DFT results

1. Sc2Hf14Ga5C10Br (space group P-6m2, no. 187): r²SCAN energy above competing phases 34 meV/atom, states at Fermi level 0.21 per eV per atom
2. ordered Ba0.1Ca0.9Ir2 (space group P-3m1, no. 164): r²SCAN energy above competing phases 42 meV/atom, cohesive energy 5.93 eV/atom
3. BaPbAl4O2(BO3)4 (space group P-1, no. 2): r²SCAN energy above competing phases 63 meV/atom
4. Ba3Nb32VO56 (space group P1): r²SCAN energy above competing phases 8 meV/atom
5. Pb35Bi2Ti11O72 (space group Pm, no. 6): r²SCAN+rVV10 (remark: with spin-orbit coupling) energy above competing phases 131 meV/atom
6. Ag7Po6 (space group Pmm2, no. 25): r²SCAN (remark: with spin-orbit coupling) energy above competing phases 50 meV/atom
7. Ba7Sr6Hg(O2)14 (space group P-1, no. 2): r²SCAN energy above competing phases 46 meV/atom
8. Pb7PdAl16Se16S16 (space group P2, no. 3): HSEsol (remark: with spin-orbit coupling) energy above competing phases 44 meV/atom
9. LiTiW3Si8N16 (space group R3m, no. 160): r²SCAN energy above competing phases 70 meV/atom, states at Fermi level 0.14 per eV per atom
10. PtTeO3 (space group Pnma, no. 62): HSE06+D3 (remark: with spin-orbit coupling) energy above competing phases 94 meV/atom
11. Al4SiC4 (space group Pnnm): r²SCAN energy above competing phases 34 meV/atom
12. Mn3ScN4 (space group Pm-3m, no. 221): r²SCAN energy above competing phases 43 meV/atom, states at Fermi level 0.24 per eV per atom
13. NaSrTeF (space group P4/nmm, no. 129): r²SCAN+rVV10 energy above competing phases 53 meV/atom
14. Mn3FeCo4Sb2 (space group I4/mmm, no. 139): r²SCAN energy above competing phases 21 meV/atom, states at Fermi level 0.42 per eV per atom
15. ordered PtGe0.5Si0.5 (space group Pmc21, no. 26): r²SCAN (remark: with spin-orbit coupling) energy above competing phases 31 meV/atom
16. PdPtSe2 (space group P42/mmc, no. 131): r²SCAN (remark: with spin-orbit coupling) energy above competing phases 31 meV/atom
17. Ca12Si3O16(OH)4 (space group P21212): r²SCAN energy above competing phases 39 meV/atom
18. ordered Ga0.2Al0.8As (space group Cmc21, no. 36): r²SCAN+rVV10 energy above competing phases 5 meV/atom
19. Zn5Al18O32 (space group P-42m): HSE energy above competing phases 29 meV/atom
20. Mo2B9P13 (space group R3m, no. 160): r²SCAN energy above competing phases 33 meV/atom
21. CaNb2O6 (calcium metaniobate) (space group P21/c, no. 14): r²SCAN energy above competing phases -31 meV/atom
22. Ba2Os2Cu4As3P2 (space group I4/mmm, no. 139): r²SCAN energy above competing phases 44 meV/atom, states at Fermi level 0.47 per eV per atom
23. Na2Zr9C6O6 (space group C2/m): r²SCAN energy above competing phases 37 meV/atom
24. ordered HfGe0.5Si1.5 (space group Amm2, no. 38): r²SCAN (remark: with spin-orbit coupling) energy above competing phases 43 meV/atom
25. ScTi3Sn7SbO16 (space group P2/m): r²SCAN (remark: with spin-orbit coupling) energy above competing phases 53 meV/atom
26. Ni2InSn2Sb (space group R-3m, no. 166): GGA-PBEsol energy above competing phases 37 meV/atom, states at Fermi level 0.43 per eV per atom
27. BaPbZr2S6 (space group P21/m): r²SCAN+rVV10 (remark: with spin-orbit coupling) energy above competing phases 32 meV/atom
28. Li3Y7Ge2S8 (space group P1, no. 1): r²SCAN energy above competing phases 55 meV/atom
29. Ti2TaRe2Au2 (space group I4/mmm, no. 139): r²SCAN energy above competing phases -15 meV/atom
30. Sc3Ta3Os8Sn2 (space group Pm-3m): r²SCAN+rVV10 (remark: with spin-orbit coupling) energy above competing phases 54 meV/atom
31. Ac5Sb4F3 (space group P-1, no. 2): r²SCAN+rVV10 energy above competing phases 67 meV/atom
32. MoPoTe (space group P63mc, no. 186): optB86b-vdW (remark: with spin-orbit coupling) energy above competing phases 99 meV/atom